Computed values

Within rev-vdW-DF2, SiH3CH3 adsorbed on Si-terminated TaSi2(10-12) precovered with 11.8 Si per nm² (1.53 nm² cell) is found to have a carbon–hydrogen bond length in the adsorbate of 1.10 angstrom, a carbon–silicon bond length in the adsorbate of 1.88 angstrom and a longest Si–H bond in the adsorbed species of 1.50 angstrom.